compound	case	theory	remark	largest kinetic energy acquired by a recoiling F atom of the target [eV]
fluorinated (-111)-oriented surface of monoclinic-phase HfO2 with fluorine at 18.3 atoms per square nanometre	one impact of a neutral 75 eV Ar atom, incident along the normal, on a line that passes 1.14 Å from F 1.0 Å above the top and 1.30 Å from Hf 0.5 Å below the top, slab at 0 K	r2SCAN molecular dynamics	one trajectory, not a mean	11.63